Calculated properties

optB86b-vdW run on La4Ni2Zn2BC in I4/mmm, tetragonal (remark: doubtful: the cell and its end members may not have kept one structure) finished: mixing energy relative to La2NiZnC and La2NiZnB in the P4/mmm structure = -10.34 meV atom⁻¹